Calculated properties

## a-InGaZnO4 (cooling rate 3 K/ps), O atom (bonded to 2 In and 1 Ga; 3.15 Å from the defect) at an O vacancy (charge 0; the missing O was bonded to 1 In and 2 Ga; nearest metals Ga at 1.5 Å, Ga at 1.7 Å, In at 2.4 Å, In at 3.2 Å and Ga at 3.6 Å)
r2SCAN results
remark: not checked against measurements; a learned potential made the glass; with the core hole its sign may differ
initial-state O 1s binding-energy shift (relative to its element's mean in the defect-free film): -0.10 eV
initial-state O 1s binding-energy shift (relative to the same atom without the defect): 0.08 eV